First-principles data

| formula | space group | case | theory | result |
|---|---|---|---|---|
| PdNiSi2 | Pmn21 | (100) surface, 10.2 Å film | revPBE | WF 4.44 eV |
| Mg$_{2}$Zn$_{2}$S$_{3}$Se | P3m1 | neutral vacant Se site, 32-atom supercell, elemental reference states | PET-OMAD-S (machine-learned potential) | E$_{form}$ 3.55 eV |